Simulation summary

1. C vacancy (V_C) near the SiO2/4H-SiC(1-100) interface, 5.6 Å inside the 4H-SiC as measured from interface 2, site with 4 bonds to Si: HISS (remark: one site in one model; the same calculation in HSE06 missed its lab check) effective correlation energy U_eff at charge state +1 0.18 eV, effective correlation energy U_eff at charge state 0 0.93 eV, effective correlation energy U_eff at charge state -1 0.20 eV
2. interstitial O near the a-SiO2/a-InGaZnO4 interface, 5.1 Å into a-InGaZnO4 from interface 1, q = +2: 1 O neighbours, q = 0: 1 Ga + 1 In + 1 Zn neighbours: HISS (remark: one site in one model; includes a wider rearrangement of the stack; the defect moves or rebonds away from this site; not converged with the cell's size; its depth differs with its charge; the same calculation in HSE06 missed its lab check) effective correlation energy U_eff at charge state +1 -0.42 eV
3. Si vacancy near the interface in a HfO2/SiO2/Si(001) stack, SiO2/Si(001) interface 1 at the upper face of the Si, 4.4 Å deep in Si, site with Si coordination number 4: HISS (remark: one site in one model; a nearby site is lower; a lower state of another sort isn't counted; the defect moves or rebonds away from this site; a broken-symmetry spin state; the same calculation in HSE06 missed its lab check) effective correlation energy U_eff at charge state -1 0.44 eV
4. O-vacancy defect near the interface between GeO2 and Ge(110), 0.3 Å from interface 1 in a-GeO2, coordinated by 2 Ge: DFT (r2SCAN) (remark: one site in one model; the carrier is trapped on other atoms nearby; a charge may be bound only by the small cell; the same calculation in HSE06 missed its lab check) effective correlation energy U_eff at charge state -1 -2.59 eV
5. interstitial oxygen near the interface of SiO2 on Si3N4, site in a-Si3N4 at 1.5 Å from interface no. 2, coordinated by 3 Si in the +2 state and by 2 Si in the -2 state: DFT (r2SCAN) (remark: one site in one model; includes a wider rearrangement of the stack; the defect moves or rebonds away from this site; the same calculation in HSE06 missed its lab check) effective correlation energy U_eff at charge state +1 0.33 eV
6. interstitial O near the interface of Al2O3 on Al0.25Ga0.75N(0001), 5.4 Å into the Al0.25Ga0.75N from interface 2, the N face, (000-1), of Al0.25Ga0.75N against Al2O3, bonded to 2 Al + 2 Ga at charge +2, bonded to 2 Al + 1 N at charge 0: TASK (remark: one site in one model; includes a wider rearrangement of the stack; the defect moves or rebonds away from this site; the same calculation in HSE06 missed its lab check) effective correlation energy U_eff at charge state +1 -0.20 eV
7. interstitial O near the interface of orthorhombic HfO2(100) on amorphous SiO2, 0.1 Å into the orthorhombic HfO2 from interface 1, bonded to 4 Hf at charge +1, bonded to 3 Hf at charge -2: HISS (remark: one site in one model; the defect moves or rebonds away from this site; its depth differs with its charge; the same calculation in HSE06 missed its lab check) effective correlation energy U_eff at charge state 0 1.86 eV, effective correlation energy U_eff at charge state -1 -1.73 eV
8. a Ge vacancy near the interface of HfO2 on Ge(001), 3.2 Å into the Ge from interface 1, the upper (001) face of Ge against HfO2, at a site bonded to 4 Ge: hybrid DFT (HSE06) (remark: one site in one model; includes a wider rearrangement of the stack; not converged with the cell's size; an unsure charge correction; this method missed its lab check) effective correlation energy U_eff at charge state 0 -0.60 eV
9. interstitial O near the a-HfO2/a-In3GaZn2O8 interface, in a-In3GaZn2O8 0.5 Å from interface 2, nearest neighbours 1 Hf + 1 O + 2 Zn when q = 0, 2 Hf + 1 Zn when q = -2: HISS (remark: one site in one model; includes a wider rearrangement of the stack; the defect moves or rebonds away from this site; the same calculation in HSE06 missed its lab check) effective correlation energy U_eff at charge state -1 -1.25 eV
10. O interstitial near the SiO2/Si(001) interface (model 3), site in a-SiO2 at 2.4 Å from interface no. 1, coordinated by 2 Si in the 0 state and by 2 Si in the -2 state: DFT (r2SCAN) (remark: one site in one model; the defect moves or rebonds away from this site; its depth differs with its charge; the same calculation in HSE06 missed its lab check) effective correlation energy U_eff at charge state -1 0.70 eV
11. As vacancy close to the GaAs(110)/HfO2 interface, at 0.9 Å into GaAs off interface 1, the GaAs (110) upper face bordering HfO2, with bonds to 3 Ga and 1 Hf: HISS (remark: one site in one model; includes a wider rearrangement of the stack; the defect moves or rebonds away from this site; not converged with the cell's size; the same calculation in HSE06 missed its lab check) effective correlation energy U_eff at charge state -1 0.62 eV, effective correlation energy U_eff at charge state -2 -0.26 eV
12. near-interface Ga_As in the pseudomorphic In0.5Ga0.5As/InP(001) heterostructure, depth in In0.5Ga0.5As = 3.8 Å relative to interface 1, first-shell neighbours 2×Ga, 2×In: HISS (remark: one site in one model; the same calculation in HSE06 missed its lab check) effective correlation energy U_eff at charge state +1 0.31 eV, effective correlation energy U_eff at charge state 0 0.47 eV, effective correlation energy U_eff at charge state -1 0.38 eV
13. near-interfacial In DB backed by one O and two As in the Al2O3/InAs(001) heterostructure (In-terminated substrate), in the InAs layer, 0.5 Å from its lower cation-terminated (001) boundary with Al2O3 (interface 2): TASK (remark: one site in one model; a nearby site is lower; a lower state of another sort isn't counted; a charge may be bound only by the small cell; the same calculation in HSE06 failed its lab check on Si and SiC) effective correlation energy U_eff at charge state 0 0.59 eV
14. In vacancy near the Al2O3/InP(001) interface with In termination, 0.2 Å deep in InP, measured from interface 1 (upper cation-terminated (001) face of InP against Al2O3), 3 O + 2 P neighbours: TASK (remark: one site in one model; the defect moves or rebonds away from this site; includes a wider rearrangement of the stack; not converged with the cell's size; the same calculation in HSE06 missed its lab check) effective correlation energy U_eff at charge state 0 -2.41 eV
15. interstitial O near the interface of amorphous HfO2 on amorphous Al2O3, 3.2 Å into the amorphous HfO2 from interface 2, bonded to 1 Al + 1 Hf + 1 O at charge +2, bonded to 1 Al + 2 Hf at charge -2: TASK (remark: one site in one model; includes a wider rearrangement of the stack; not converged with the cell's size; its depth differs with its charge; the same calculation in HSE06 missed its lab check) effective correlation energy U_eff at charge state +1 0.94 eV
16. C_Si near the 4H-SiC(0001)/Al2O3 interface, site bound to 4 C in 4H-SiC, 0.6 Å from interface 2, where its (000-1) carbon face meets Al2O3: TASK (remark: one site in one model; includes a wider rearrangement of the stack; the same calculation in HSE06 missed its lab check) effective correlation energy U_eff at charge state +1 0.21 eV, effective correlation energy U_eff at charge state 0 -0.98 eV
17. gallium vacancy near the heterointerface of pseudomorphic Al0.5Ga0.5N grown on GaN(0001), 4.1 Å into Al0.5Ga0.5N from interface 1, Ga-face (0001) GaN against Al0.5Ga0.5N, site bonded to 4 N: HISS (remark: one site in one model; the defect moves or rebonds away from this site; not converged with the cell's size; the same calculation in HSE06 missed its lab check) effective correlation energy U_eff at charge state +3 0.87 eV
18. interface-adjacent O interstitial in the Al2SiO5/GaN(0001) heterostructure, 3.1 Å into the amorphous Al2SiO5 from interface 2, the N face, (000-1), of GaN against Al2SiO5, bonded to 1 Al + 1 O at charge +1, bonded to 1 Al + 1 Si at charge -2: hybrid DFT (HSE06) (remark: one site in one model; includes a wider rearrangement of the stack; the defect moves or rebonds away from this site; this method missed its lab check) effective correlation energy U_eff at charge state -1 -0.43 eV
19. interstitial O near the a-HfO2/a-In2O3 interface, inside the amorphous In2O3 film, 1.4 Å off interface 1, +2 state bonded to 2 indium and 1 oxygen, -2 state bonded to 4 indium: DFT (r2SCAN) (remark: one site in one model; not converged with the cell's size; the same calculation in HSE06 missed its lab check) effective correlation energy U_eff at charge state -1 -0.71 eV
20. Si vacancy near the pseudomorphic Si0.5Ge0.5/Si(001) interface, 7.5 Å from interface 1 into the Si, bonded to 4 Si atoms: DFT (r2SCAN) (remark: one site in one model; the same calculation in HSE06 missed its lab check) effective correlation energy U_eff at charge state +1 0.06 eV, effective correlation energy U_eff at charge state 0 0.43 eV, effective correlation energy U_eff at charge state -1 0.12 eV
21. interstitial H near the Si(111)/Si3N4 interface, 2.4 Å on the Si side of interface 1, coordinated by 1 Si at charge +1 and by 1 Si at charge -1: HISS (remark: one site in one model; the same calculation in HSE06 missed its lab check) effective correlation energy U_eff at charge state 0 -0.63 eV
22. interstitial O near SiO2-covered polar faces of GaN, 0.2 Å into the GaN from interface 1, the Ga face, (0001), of GaN against SiO2, bonded to 4 Ga at charge +2, bonded to 3 Ga at charge -2: TASK (remark: one site in one model; includes a wider rearrangement of the stack; the defect moves or rebonds away from this site; not converged with the cell's size; its depth differs with its charge; the same calculation in HSE06 missed its lab check) effective correlation energy U_eff at charge state 0 0.39 eV
23. interstitial O near the interface of Al2O3 on GaN(0001), 2.2 Å into the GaN from interface 1, the Ga face, (0001), of GaN against Al2O3, bonded to 4 Ga at charge +2, bonded to 3 Ga at charge -2: hybrid DFT (HSE06) (remark: one site in one model; includes a wider rearrangement of the stack; the defect moves or rebonds away from this site; its depth differs with its charge; this method missed its lab check) effective correlation energy U_eff at charge state +1 0.91 eV, effective correlation energy U_eff at charge state 0 1.51 eV
24. interstitial hydrogen near the interface of a HfO2 layer on In-terminated InAs(001), 1.8 Å into the InAs from interface 1, the upper cation-terminated (001) face of InAs against HfO2, bonded to 1 O at charge +1, bonded to 1 In at charge -1: hybrid DFT (HSE06) (remark: one site in one model; its depth differs with its charge; this method missed its lab check) effective correlation energy U_eff at charge state 0 -1.96 eV